Computed values

Al at the Σ17 (530)/[001] STGB of body-centered cubic Mo, solute replacing Mo at 3.0 Å from the GB plane, coverage of 1 atom per 0.87 nm² by r²SCAN (remark: this method missed its lab check) => ΔE_seg (bulk Mo substitutional reference, negative = exothermic segregation) -0.16 eV
amorphous multicomponent oxide with In, Ga and Zn cations in a mole ratio of 1:1:4, Zn atom (bonded to 4 O; 3.45 Å from the defect) at an O vacancy holding one H (charge -1; as H on metal; the missing O was bonded to 1 Ga and 3 Zn; nearest metals Ga at 1.7 Å, Zn at 2.0 Å, Zn at 2.5 Å, Zn at 2.6 Å and Zn at 3.3 Å) by LAK on r2SCAN geometries (remark: such values missed their lab check; a learned potential made the glass; it may ionize in a larger cell; metals trap two of the electrons, and in HSE06 such forms are almost never as stable as charge +1; includes a lasting rearrangement of the glass) => zinc-67 quadrupolar coupling C_Q 19.0 MHz
titanium monosilicide (TiSi) (Pnma, no. 62), interstitial nitrogen, lowest-energy site, N coordinated by 4 Ti and 2 Si, relative to gas-phase N2 by RPBE on rescaled r2SCAN geometries (remark: not checked against measurements) => E_sol (no ZPE) 0.90 eV, ΔE_sol (with r2SCAN ZPE correction) 0.91 eV
Si–N bond cleavage in the silicon nitride cluster model Si(OH)3-NHSiH3 by HF with acetic acid in aqueous solution, 3 additional explicit water molecules, 1 M preassociated etchant, associative pathway by B3LYP-D4/C-PCM (remark: this method missed its lab check; ωB97M-V's Si-N barriers are far below those from measured etch rates) => ΔG(lower → upper point) at T = 25 °C using the barrier-determining pair from ωB97M-V 31.1 kJ/mol
bare TiN(100) surface, reaction SiMe3(NEt2) → C7H18NSi* + H* (by C-H scission, on the surface's metal atoms; SiMe3(NEt2) = (diethylamino)trimethylsilane), 1.16 nm² supercell by RPBE//r2SCAN+rVV10 (remark: r2SCAN+rVV10 missed its lab check on barriers) => surface reaction barrier starting from the adsorbed state 1.80 eV, ΔE‡ relative to the separated reactants 2.68 eV
amorphous In-Ga-Zn oxide (In:Ga:Zn = 2:3:1), O atom (bonded to 1 In and 2 Ga; 3.93 Å from the defect) at an O vacancy holding one H (charge +1; as H on metal; the missing O was bonded to 2 In and 1 Ga; nearest metals Ga at 1.7 Å, In at 2.1 Å, In at 3.3 Å, In at 3.5 Å and Ga at 3.6 Å) by HSE06 on r2SCAN geometries (remark: such values missed their lab check; a learned potential made the glass) => ¹⁷O quadrupole coupling constant (C_Q) 5.99 MHz
the gas-phase dissociative electron attachment e⁻ + BiOCl → BiO + Cl⁻ by r2SCAN-D4//ωB97X-D3(BJ) (remark: not checked against measurements) => thermochemical threshold at 0 K -0.60 eV
zinc-blende aluminum phosphide, hydrogen on the phosphorus site, uncharged, H shifted off its lattice site, akin to an interstitial next to a vacancy, 1E20 defects per cm³ by HSE06 (partly with r2SCAN force constants) + T-matrix and Boltzmann transport (remark: the same calculation in r2SCAN missed its lab check) => mean defect scattering rate of 1 THz phonons 0.51 ns⁻¹, mean defect scattering rate of 1.5 THz phonons 3.4 ns⁻¹, mean defect scattering rate of 2 THz phonons 19 ns⁻¹, mean defect scattering rate of 3 THz phonons 110 ns⁻¹, mean defect scattering rate of 4 THz phonons 90 ns⁻¹, mean defect scattering rate of 6 THz phonons 100 ns⁻¹
3C-silicon carbide, gold on the silicon site, charge-neutral, N↑ − N↓ = 3 by PBEsol (remark: from a small supercell, whose images affect the defect strongly) => distance between Au and its 4 nearest C neighbours 2.11 Å, longitudinal force constant ΦL(Au–C) for the 4 C atoms nearest to Au 7.2 eV/Å²
amorphous In-Ga-Zn oxide (In:Ga:Zn = 1:3:2), Ga atom (with a share of the trapped electrons; neighbours O at 1.88, 1.89 and 1.90 Å; nearest metal Ga at 2.48 Å; 1.66 Å from the defect) at an O vacancy holding one H (charge -1; as H on metal; the missing O was bonded to 1 In and 2 Ga; nearest metals Ga at 1.5 Å, Ga at 1.7 Å, In at 2.7 Å, Zn at 3.1 Å and In at 3.5 Å) by HSE06 on r2SCAN geometries (remark: such values missed their lab check; a learned potential made the glass; metals trap two of the electrons, and in HSE06 such forms are almost never as stable as charge +1) => gallium-71 quadrupolar coupling C_Q -20.7 MHz, quadrupolar asymmetry 0.27
amorphous In-Ga-Zn oxide (In:Ga:Zn = 3:1:1), Ga atom (neighbours O at 1.81, 1.85, 1.87 and 1.95 Å; nearest metal In at 2.96 Å), defect-free, quenched sample 4 by r²SCAN (remark: not checked against measurements; a learned potential made the glass) => Ga 1s binding energy shift in the initial-state approximation, relative to the Ga mean in the pristine film 0.52 eV
adsorbed CH3CH(CH2)OH on Ru(0001) by optB88-vdW//rev-vdW-DF2 (remark: the same calculation in rev-vdW-DF2 missed its lab check) => E_form (ref. CH4(g), H2O(g), H2(g)) 1.62 eV
amorphous InGaZnO4, O atom (bonded to 2 In and 2 Ga; 3.30 Å from the defect) at an O vacancy holding one H (charge +1; as H on metal; the missing O was bonded to 1 In, 1 Ga and 2 Zn; nearest metals Ga at 2.0 Å, Zn at 2.2 Å, Zn at 2.4 Å, In at 3.0 Å and Ga at 3.1 Å) by r²SCAN (remark: such values missed their lab check; a learned potential made the glass; the sign means little, as η is near 1) => ¹⁷O quadrupole coupling constant (C_Q) 3.13 MHz, quadrupolar asymmetry 0.94
GaAl7N8 (Cm), Mo on Al's site, an ordered alloy, on the 4b site with 4 N neighbours at a mean 1.89 Å by r2SCAN with HSE06 band edges (remark: less sure for a partly filled d or f shell; the host's gap may be too narrow) => transition level ε(2+/+) measured from the VBM 1.76 eV, transition level ε(2+/+) measured down from the CBM 3.46 eV, transition level ε(+/0) measured from the VBM 3.87 eV, transition level ε(+/0) measured down from the CBM 1.35 eV, transition level ε(0/−) measured from the VBM 4.48 eV, transition level ε(0/−) measured down from the CBM 0.75 eV
second transition state in the aqueous cleavage of the Si-C bond of Si(OSiH3)2(OH)-CH3 (a cluster model of a low-k organosilicate) by HF, 3 further explicit waters, etchant at 1 mol/L, associative path; at this point: Si-C breaks and H transfer by ωB97M-V/SMD//B3LYP-D4 => Wiberg index of the scissile Si–C bond to the leaving group 0.44, intrinsic atomic orbital (IAO) charge on the Si center 1.87 e, intrinsic atomic orbital (IAO) charge of the departing carbon -0.87 e
SiH3F* → SiH2F* + H* on the Si-terminated NbSi2(10-12) surface by optB88-vdW//rev-vdW-DF2 (remark: the same calculation in rev-vdW-DF2 missed its lab check) => activation barrier relative to the adsorbed reactant 0.07 eV, Ea,app (from the gas-phase reactant) -0.78 eV
gallium nitride (GaN), lanthanum on the gallium site, charge q = 0, n_def = 1×10²⁰ cm⁻³ by PBEsol (partly with r2SCAN force constants) + T-matrix and Boltzmann transport (remark: the same calculation in r2SCAN missed its lab check; from a small supercell, whose images affect the defect strongly) => average phonon-defect scattering rate at 1 THz due to the mass difference only 0.052 ns⁻¹, average phonon-defect scattering rate at 1.5 THz due to the mass difference only 0.31 ns⁻¹, average phonon-defect scattering rate at 2 THz due to the mass difference only 1.2 ns⁻¹, average phonon-defect scattering rate at 3 THz due to the mass difference only 16 ns⁻¹, average phonon-defect scattering rate at 4 THz due to the mass difference only 65 ns⁻¹, average phonon-defect scattering rate at 6 THz due to the mass difference only 24 ns⁻¹
Mo(CO)6 on hydroxylated anatase TiO2(001) with 4.7 terminal OH per nm², associative (non-dissociative) adsorption at 0.78 nm⁻² by r2SCAN+rVV10 (remark: not checked against measurements; the real surface's reconstruction is left out) => ΔE_ads (negative means binding) -0.58 eV
reaction Ti(N(CH3)2)3(Cp)* → Ti(N(CH3)2)3* + (Cp)* on Si-terminated C54-TiSi2(111) by r2SCAN+rVV10//rev-vdW-DF2 (remark: this method puts whole depositions too far uphill; the surface itself rearranges) => ΔrE for separately adsorbed species -0.19 eV
BPSG with an atomic ratio B:P:Si = 3:2:14 (modeled as Si28B6P4O75), reaction P=O + H2O → P(OH)-OH of one molecule with one P=O bond, at one 1.46 Å bond picked for a low product, with the attacked P bonded to 4 O, and the double bond's O to 1 P by r2SCAN on r2SCAN+rVV10 geometries (remark: not checked against measurements; the glass is a bond-switching model; other bonds change too) => pre-reactive complex energy relative to the separated reactants (free molecule and empty glass) -0.84 eV
hydrogenated amorphous silicon carbide (SiC:H) with 42% H (modelled as Si40C44H60), reaction Si-Si + NH3 → Si-NH2 + H-Si of one molecule with one Si-Si bond, at one 2.31 Å bond picked as typical, with the attacked Si bonded to 1 H, 2 C and 1 Si, and the leaving Si to 2 C and 2 Si at angles of 103°, 113° and 114° to the bond by transition-state theory on r2SCAN+rVV10 (remark: not checked against measurements; the glass is a bond-switching model; other bonds change too; no tunnelling or back reaction) => log₁₀(k0/s⁻¹) at 25 °C, with the zero-point term absorbed into the prefactor k0 14.2, intrinsic rate constant at 400 °C with the molecule in place at the bond (log10 of the value in s⁻¹) -9.4, lg r at 400 °C (reaction frequency r per bond in s⁻¹, gas uptake equilibrated at 1 bar) -16.2, log₁₀(k0/s⁻¹) at 400 °C, with the zero-point term absorbed into the prefactor k0 12.9, intrinsic rate constant at 900 °C with the molecule in place at the bond (log10 of the value in s⁻¹) -0.3, lg r at 900 °C (reaction frequency r per bond in s⁻¹, gas uptake equilibrated at 1 bar) -6.9
reaction Rh(CH2CHCH2)(CO)2(g) → Rh(s) + 11/4 C(s) + CO2(g) + 5/4 CH4(g) by r2SCAN+rVV10//rev-vdW-DF2 (remark: this method missed its lab check, putting depositions too far uphill) => electronic energy change of the reaction, ΔE -3.10 eV, reaction free energy at 200 °C with each gas at 1 bar -3.51 eV, reaction free energy at 300 °C with each gas at 1 bar -3.59 eV, reaction free energy at 400 °C with each gas at 1 bar -3.67 eV
NiAl(110) surface carrying 13.0 adsorbed sulfur atoms per nm², with no adsorbates beforehand, removal of one surface atom as Ni(g), 0.92 nm² surface cell by rev-vdW-DF2//r2SCAN+rVV10 (remark: not checked against measurements; a rebuilt layer, which a real surface needn't reach; an upper bound; r2SCAN+rVV10's magnetism here may be an artefact) => ΔE_removal at the most favorable site found, with any ligands drawn from the surface 5.09 eV
boron–gold neutral-atom pair in isolation, lowest state found, repulsive part of V(R), classical collision of moving Au with stationary B, lab-frame projectile energy by scalar-relativistic r2SCAN (remark: not checked against measurements) => stopping cross section due to elastic nuclear collisions at 1922 eV 492 eV Å², stopping cross section due to elastic nuclear collisions at 5766 eV 889 eV Å², stopping cross section due to elastic nuclear collisions at 19221 eV 1430 eV Å², stopping cross section due to elastic nuclear collisions at 57662 eV 1960 eV Å²